DFT results

- orthorhombic Cu4HfO4 (Immm, #71): r2SCAN density 6.87 g/cm³, energy above competing phases 125 meV/atom, cohesive energy 5.18 eV/atom
- TiRuS3 (C2/m): r2SCAN+rVV10 density 4.75 g/cm³, energy above competing phases 194 meV/atom, cohesive energy 5.14 eV/atom, states at Fermi level 0.06 per eV per atom
- monoclinic W3O8 (P2/c, #13): r2SCAN+U formation energy -2.1 eV per atom; vs experiment: W3O8 (monoclinic): formation enthalpy -2274 kJ/mol (298 K)
- (211)-oriented tetragonal Rb3Li(O2)4 surface (I4/mmm, #139): r2SCAN surface energy 0.2 J/m²